Computed values

We ran r2SCAN meta-GGA on an In atom (bonded to 6 O; 3.76 Å from the defect) at an O vacancy (charge +2; the missing O was bonded to 1 In and 2 Ga; nearest metals Ga at 2.1 Å, In at 2.2 Å, Ga at 2.6 Å, Ga at 2.8 Å and In at 3.6 Å) in amorphous In-Ga oxide (In:Ga = 2:1) (remark: such values missed their lab check, which had only other elements; a learned potential made the glass; includes a lasting rearrangement of the glass) and found that its C_Q(¹¹⁵In) is -195 MHz and its electric field gradient asymmetry parameter is 0.16.